Simulation summary

wurtzite gallium nitride (space group No. 186), defect pair of Sc incorporated on the Ga sublattice and Fe incorporated on the Ga sublattice (ScGa–FeGa), charge +1, spin 2, about C1 symmetry, nucleus: Ga with 4 N at 1.92 to 1.97 Å, 3.24 Å from the atom with the most spin / HSE (remark: the isotropic part lacks core polarization) / smallest-magnitude principal value of the ⁶⁹Ga hyperfine tensor 14.0 MHz / gallium-69 hyperfine parameter along the principal axis of second-strongest coupling 14.6 MHz / principal value of A(⁶⁹Ga) with the greatest magnitude 19.4 MHz
β-gallium oxide (space group No. 12), Li incorporated on the Ga sublattice (LiGa), charge +1, spin 3/2, on the Ga site with 4 O at a mean 1.84 Å, about Cs symmetry, nucleus: Ga with 6 O at 1.93 to 2.06 Å, 2.03 Å from the atom with the most spin, mean of 2 alike / HSE (remark: the ground state is unsure; the isotropic part lacks core polarization) / smallest-magnitude principal value of the ⁶⁹Ga hyperfine tensor -20.8 MHz / gallium-69 hyperfine parameter along the principal axis of second-strongest coupling -21.1 MHz / principal value of A(⁶⁹Ga) with the greatest magnitude -21.7 MHz